Calculated properties

Mg₂YSi₂ (P2/m, monoclinic) / mBEEF / electronic density of states near the Fermi level (within about 0.4 eV): 0.299 states/eV per atom
GaAlNP (Cm, monoclinic), neutral N vacancy defect (v_N) (site 1 of 3), 36-atom supercell, referenced to the pure elements / DFT-r2SCAN / defect formation enthalpy ΔHf: 3.91 eV
TiAs (P213), (001) surface, 10.0 Å film / DFT-HSE06 / electronic density of states near the Fermi level (within about 0.4 eV): 0.389 states/eV per atom
SrFeOsO6 (P312) / DFT-PBEsol (remark: doubtful) / B0: 108 GPa
AcScO3 (R-3c) / HISS / theoretical max. energy gap near EF: 6.640 eV / theoretical occupied-unoccupied gap: 6.640 eV
ordered BeSn₀.₅Si₀.₅P₂ (I4̄, tetragonal), (100)-oriented surface, 5.2-Å-thick slab / PET-OMat-S+D3(BJ) (machine-learned potential) / specific surface energy: 1.18 J m⁻²
In₃SeF₇ (P3m1, trigonal), 2D sheet, 2-layer stack / HSE06+D3 / mean nearest-neighbour distance: 2.166 Å / z_max − z_min of the atomic positions: 8.682 Å / average interlayer distance d: 5.823 Å
Pt5Al (P4/mmm), (110) surface, 5.9 Å film / DFT-r2SCAN / E_vac − EF: 5.40 eV
Pt₂Ag, (112̄0)-oriented film, ≈12-Å-thick layer, film plane {110} in the underlying cubic frame, outermost Ag exchanged for Cu / DFT-PBEsol / E_vac − EF: 5.13 eV
SrMgCuF₈ (Cm, monoclinic) / DFT-HSE06 / max. atomic spin moment ms: 0.933 Bohr magnetons / median optical transition energy E_med: 3.122 eV
TiIrZn₂ (F4̄3m, cubic), (110)-oriented surface, 12.9-Å-thick slab / r2SCAN+SOC (remark: doubtful: the cells may differ in a second way, such as a distortion that only some of them made, so their differences needn't come from the stated change) / specific surface energy: 1.67 J m⁻²
ThCoSb (F4̄3m, cubic), Ni substitutional on Co (Ni_Co), substituted fraction x = 1/8 / TASK / theoretical max. energy gap near EF: 0.798 eV / theoretical occupied-unoccupied gap: 0.000 eV
ordered Mn₂Ga₀.₅Al₂.₅ (C2/m, monoclinic), (100)-oriented surface, 17.7-Å-thick slab / DFT-r2SCAN / specific surface energy: 1.70 J m⁻²
VMoNbS₆, neutral S vacancy defect (Va_S) (next to 1 Nb and 2 V) in a sheet, 27-atom simulation cell / DFT-r2SCAN / E_vac − EF: 5.87 eV
Mg₂Ti₄CN (P3̄m1, trigonal), (112̄0)-oriented surface, 4.6-Å-thick slab / DFT-r2SCAN / specific surface energy: 2.07 J m⁻²
Pb₂RuBiO₆ (P2₁/c, monoclinic), (001)-oriented surface, 8.3-Å-thick slab / DFT-HSE06 (remark: not the ground state) / magnetic moment per atom: 0.30 μB per atom